Computed values

gas-phase dissociation AlMe(OSiMe3) → Al(OSiMe3) + CH3 by B2GP-PLYP-D3(BJ)//ωB97X-D3(BJ) (remark: not checked against measurements) → energy required to break the bond at T = 0 K 1.34 eV
bare WC(0001), ending in W, reaction Ru(EtCp)2 → C14H17Ru* + H* (by C-H scission; Ru(EtCp)2 = bis(ethylcyclopentadienyl)ruthenium), 0.88 nm² cell by rev-vdW-DF2//r²SCAN+rVV10 (remark: r2SCAN+rVV10 missed its lab check on barriers; crowded by its periodic images; the adsorbed molecule has a nearly broken bond) → reaction barrier from the adsorbed state 0.55 eV
O3 on the chlorinated rutile TiO2(110) surface carrying 2.6 terminal and 2.6 bridging Cl atoms per nm², coverage 0.87 per nm², intact by r²SCAN+rVV10 → E_def(surface) 0.12 eV, deformation energy of the adsorbate 0.02 eV, adsorbate-slab interaction energy, excluding deformation energies -1.05 eV, Ec^nl contribution to E_ads -0.29 eV, adsorption-induced change in zero-point energy 0.05 eV, highest harmonic vibrational frequency of the adsorbate 1166 cm⁻¹
Cu-Al compound CuAl2 (#140), point defect Ru_Cu by PBEsol (remark: not checked against measurements) → formation energy relative to the most stable Ru site in the extreme Cu-rich limit, where a native defect has zero formation energy 0.00 eV, formation energy relative to the most stable Ru site in the extreme Al-rich limit, where a native defect has zero formation energy 0.00 eV, relative formation energy of Ru (most stable site = 0) at chemical potentials midway between the two limits 0.00 eV